Simulation summary

Task: estimate the DFT (r2SCAN) result for BaSrIn2Se5 (Pbca).
Answer: crystal density 5.12 g/cm³, formation energy with respect to competing phases 40 meV per atom and cohesion energy 3.84 eV atom⁻¹

Task: estimate the DFT (r2SCAN) result for Ge4O7 (P2_1/c, #14).
Answer: crystal density 5.77 g/cm³ and cohesion energy 4.93 eV atom⁻¹